Q: What does AM05 give for the point defect Au(Mn) in orthorhombic MnAl₆ (site fraction 1/4)?
A: The density of states within about 0.4 eV of the Fermi level is 0.344 states/eV per atom.